## defect chalcopyrite HgAl2Se4 (I-4), Hg vacancy
r2SCAN with HSE06 band edges results
remark: further charges may be stable
unpaired electrons (charge +2): 0.00
unpaired electrons (charge -1): 1
unpaired electrons (charge -2): 0.00

## ZnS (P3m1), phosphorus substituting for sulfur, Wyckoff position 1a (0, 0, 0.09)
r2SCAN with HSE06 band edges results
unpaired electrons (charge +1): 0.00
unpaired electrons (charge 0): 1
unpaired electrons (charge -1): 0.00

## MgTeO4 (P2/c), aluminum substituting for magnesium
r2SCAN with HSE06 band edges results
remark: further charges may be stable
unpaired electrons (charge +1): 0.00
unpaired electrons (charge 0): 1

## SiSe2 (I-42d), Se vacancy
r2SCAN+rVV10 with HSE06 band edges results
unpaired electrons (charge +2): 0.00
unpaired electrons (charge 0): 0.00
unpaired electrons (charge -1): 1
unpaired electrons (charge -2): 0.00